First-principles data

Task: estimate the DFT (r2SCAN) result for tetragonal Cs₂N₃I [P4/mbm].
Answer: min. optical phonon freq. at Γ (imag. as negative) 42.11 cm-1

Task: estimate the hybrid DFT (HSE06) result for tetragonal AgPt₂Zn [I-4m2].
Answer: D(E) averaged from about 0.2 eV below to about 0.2 eV above E_F 0.354 states/eV per atom and average electron speed at the Fermi level 7.266 10⁵ m/s

Task: estimate the MACE-MPA-0 (machine-learned potential) result for hexagonal TaNi₅ [P-62m] (-1.5% [0001] uniaxial strain).
Answer: min. optical phonon freq. at Γ (imag. as negative) 128.4 cm-1

Task: estimate the RPA@r²SCAN result for Cu7P [Fm-3m].
Answer: formation energy from the elements 0.02 eV per atom

Task: estimate the HSE06+D3(BJ) result for triclinic Sn₂S₃Se [P-1] (biaxial ε_∥ = -0.8%, (100) plane).
Answer: computed minimum direct energy gap 1.588 eV, strain energy 1.498 meV per atom and avg. in-plane stress (+ = tension) -1.337 GPa

Task: estimate the DFT (LDA) result for orthorhombic TiCuZnAl [Pmmm].
Answer: formation energy from the elements -0.31 eV per atom

Q: What does DFT-PBEsol give for rhombohedral Sr₂AgO₂Cl [R-3m] (remark: without LO-TO splitting)?
A: The highest phonon wavenumber at q = 0 (without LO–TO splitting) is 548 cm-1.

Q: What does PET-OMAD-S (machine-learned potential) give for GaB3P2Sb2 [Cmm2]?
A: The G_VRH is 64.05 GPa, the aggregate Young's modulus Y (VRH) is 159.8 GPa, the Poisson's ratio (Hill) is 0.247, the hardness (Vickers, empirical estimate) is 9.671 GPa, the longitudinal sound velocity v_l (polycrystalline) is 6.101 km/s and the transverse acoustic velocity v_T in polycrystalline form is 3.535 km/s.

Task: estimate the DFT (r2SCAN) result for monoclinic BaMg₂Sb₂ [C2/c].
Answer: theoretical density 4.447 g/cm³, avg. NN distance r_NN 2.957 angstrom, lattice parameter a 11.63 angstrom, cell length b 8.646 angstrom, lattice parameter c 8.178 angstrom and conventional-cell β 128.7 deg
In experiments on BaMg2Sb2 (Al2CaSi2 type, P-3m1), the density is 4.47 g/cm³ (X-ray density).

Q: What does WC give for half-Heusler YNiBi (at a pressure of 2 GPa) (remark: doubtful: the gap is so narrow that the bands may be inverted)?
A: The m_e* is 0.70 mₑ.

Task: estimate the hybrid DFT (HSE06) result for Pb4SSe2Te [R3m] (at 1.5 GPa).
Answer: computed bandgap energy 0.77 eV

Task: estimate the hybrid DFT (HSE06) result for LiNbO2 [P63/mmc] (-3% uniaxial strain along [11-20]).
Answer: computed minimum direct energy gap 2.213 eV

Task: estimate the rev-vdW-DF2 result for Pt3SSe5 [P3m1].
Answer: cell volume per atom 20.8 Å3/atom

Task: estimate the DFT-PBEsol result for tetragonal Ti₂Ta₅Mo [I4/mmm].
Answer: bulk resistivity at room temperature 28.8 uOhm cm

Q: What does PET-OMAD-S (machine-learned potential) give for trigonal RbKCsRhH₆ [P3m1]?
A: The formation energy from the elements is -0.34 eV per atom.

Task: estimate the DFT-PBEsol result for monoclinic CaInLiS₃ [C2/m].
Answer: m_e* 0.84 mₑ

Q: What does DFT-PBEsol give for cubic PbZn₃S₄ [P-43m] (fixed HgZn₃S₄ cell)?
A: The computed minimum direct energy gap is 1.607 eV.

Q: What does WC give for cubic TiRu₃ [Pm-3m] (fixed TiCo₃ cell)?
A: The computed bandgap energy is 0.00 eV.

Task: estimate the DFT-PBEsol result for orthorhombic Sn₃Se₄ [Pbam].
Answer: Θ_D (elastic) 194.0 K

Q: What does EAM (force field) give for A15 Ta3Au [Pm-3n] (+1% biaxial strain in the (001) plane, other dimensions held)?
A: The min. optical phonon freq. at Γ (imag. as negative) is 64.99 cm-1.

Q: What does DFT (r2SCAN) give for rhombohedral Zn₂STe [R3m] (remark: without LO-TO splitting)?
A: The highest phonon wavenumber at q = 0 (without LO–TO splitting) is 296 cm-1.

Q: What does WC give for cubic LiZrPdGa [F-43m]?
A: The computed minimum direct energy gap is 1.181 eV.

Task: estimate the vdW-DF3-opt2 result for Ba2ReH7 [Cm].
Answer: formation energy from the elements -0.45 eV per atom

Q: What does r²SCAN+D3(BJ) give for SiBr2Cl [C2/m] (at 0.5 GPa)?
A: The min. optical phonon freq. at Γ (imag. as negative) is 26.01 cm-1.